r2SCAN gives Zn4ScY (space group C2/m) (at the lattice parameters of YScAg4) a lowest zone-center optical phonon frequency (negative if imaginary) of -58.03 1/cm. PBEsol gives L12 Pd3Cr (space group Pm-3m) (+2.25% [110]/[001] shear strain) (remark: not the ground state) a lowest zone-center optical phonon frequency (negative if imaginary) of 145.6 1/cm. HISS gives Cu2BaP2 (space group P4/nmm) a lowest zone-center optical phonon frequency (negative if imaginary) of 84.28 1/cm. r2SCAN predicts that BeO (space group F-43m) (+3% biaxial strain in the (001) plane) has a lowest zone-center optical phonon frequency (negative if imaginary) of 661.0 1/cm, a mean phonon thermal conductivity κph at a temperature of 300 K of 326.6 W/(m·K), a phonon thermal conductivity perpendicular to the c-axis at 300 K of 328.6 W/(m·K), a c-axis lattice thermal conductivity at 300 K of 322.6 W/(m·K) and an average κL at 300 K (isotopically pure) of 334.4 W/(m·K). As measured, unstrained BeO (P63mc) has a thermal conductivity of 250 W/(m K) (substrate). As measured, unstrained BeO (bromellite, P63mc) has a thermal conductivity of 370 W/(m K) (in the basal plane). As measured, unstrained BeO (wurtzite, P63mc) has a thermal conductivity of 250 W/(m K) (ceramic). r2SCAN gives MgInBr2Cl (space group P4/mmm) (+3% uniaxial strain along [110], other dimensions held) a lowest zone-center optical phonon frequency (negative if imaginary) of -34.97 1/cm. HSE12s predicts that NiCaC (space group P42/mmc) has a lowest zone-center optical phonon frequency (negative if imaginary) of 101.0 1/cm. r2SCAN gives AgCuGa2O4 (space group P-6m2) (-3.6% biaxial strain in the (0001) plane, other dimensions held) a lowest zone-center optical phonon frequency (negative if imaginary) of 37.16 1/cm. r2SCAN gives Sr2LaNbO6 (space group C2/m) a lowest zone-center optical phonon frequency (negative if imaginary) of 27.18 1/cm, a ⟨ε∞⟩ of 4.292 and a mean long-wavelength refractive index of 2.072.